Computed values

Crystal & Theory & Remark & Result \\
\hline
orthorhombic HfSi (001) on monoclinic Y2S3 (10-1) & r2SCAN+rVV10 with HSE06 band edges & this method failed a lab check: a barrier's change between two metals on one substrate & ΦBn 0.349 eV; ΦBp 1.99 eV \\
tetragonal MgF2 (101)/InSe (0001) [P63/mmc] & r2SCAN+rVV10 & - & work per unit area to separate the interface into two free surfaces 0.228 J/m^2; minimum interfacial distance 2.98 Å; interfacial dipole 0.326 eV \\
cubic Y2Ti2O7 (100) covered by cubic Sc2O3 (100) & r2SCAN+rVV10 with HSE06 band edges & - & valence band offset (Sc2O3 relative to Y2Ti2O7) 0.0161 eV; conduction band offset (Sc2O3 relative to Y2Ti2O7) 1.20 eV \\
Fm-3m MgSe(100) on P-4m2 InGaP2(100) [zincblende (110)] & r2SCAN+rVV10 with HSE06 band edges & - & valence band offset (MgSe relative to InGaP2) -0.899 eV; conduction band offset (MgSe relative to InGaP2) -0.143 eV \\
ZrN (100)/phosphorene monolayer junction & r2SCAN+rVV10 with HSE06 band edges & this method failed a lab check: a barrier's change between two contacts, against spectra & ΦBn 0.128 eV; ΦBp 1.39 eV \\
hexagonal Mg (0001)/hexagonal AlN (0001)A & r2SCAN+rVV10 & this method failed a lab check: work of separation & work per unit area to separate the interface into two free surfaces 2.38 J/m^2 \\
hexagonal MoTe2 (0001)/rhombohedral Al2O3 (0001) & r2SCAN+rVV10 & - & work per unit area to separate the interface into two free surfaces 0.462 J/m^2; minimum interfacial distance 2.98 Å; interfacial dipole -0.383 eV \\
WC-type MoP (10-10)/cubic In2O3 (100) & r2SCAN+rVV10 & - & minimum interfacial distance 1.57 Å; interfacial dipole -0.320 eV \\
tetragonal CuGaS2 (110) covered by cubic ZrO2 (110) & r2SCAN+rVV10 with HSE06 band edges & - & valence band offset (ZrO2 relative to CuGaS2) -2.55 eV; conduction band offset (ZrO2 relative to CuGaS2) 0.263 eV \\
orthorhombic LaYO3 (100)/cubic Ca3BiN (110) & r2SCAN+rVV10 & - & work per unit area to separate the interface into two free surfaces 0.779 J/m^2; minimum interfacial distance 2.23 Å; interfacial dipole 0.410 eV \\
hexagonal Mn5Ge3 (0001) on trigonal ZrS2 (0001) & r2SCAN+rVV10 with HSE06 band edges & this method failed a lab check: a barrier's change between two metals on one substrate & ΦBn 0.232 eV; ΦBp 1.44 eV \\
monoclinic As2Te3 (100) covered by cubic NaCl (100) & r2SCAN+rVV10 with HSE06 band edges & - & valence band offset (NaCl relative to As2Te3) -2.69 eV; conduction band offset (NaCl relative to As2Te3) 3.33 eV \\